Calculated properties

compound & symmetry & method & result & experiment \\
\hline
Li2Pd2Al & R-3m & r²SCAN+rVV10 & mass density 6.15 g/cm3; energy above the lowest-energy combination of other phases 48 meV/atom; energy of cohesion 3.76 eV/atom; electronic density of states at the Fermi level N(E$_F$) 0.33 per eV per atom & - \\
Cs3Pd2Hg7 & I4/mmm & r²SCAN+rVV10 & mass density 8.06 g/cm3; energy above the lowest-energy combination of other phases 23 meV/atom; energy of cohesion 1.63 eV/atom; electronic density of states at the Fermi level N(E$_F$) 0.32 per eV per atom & - \\
MgV$_2$O$_4$ & I4$_1$/amd & r²SCAN & mass density 4.27 g/cm3; energy above the lowest-energy combination of other phases -24 meV/atom; energy of cohesion 5.97 eV/atom & MgV2O4 (magnesiocoulsonite, spinel, Fd-3m): density 4.31 g/cm³ (natural mineral) \\
ScIn$_3$S$_6$ & Pm & r²SCAN+rVV10 & mass density 4.06 g/cm3; energy above the lowest-energy combination of other phases 53 meV/atom; energy of cohesion 4.14 eV/atom & - \\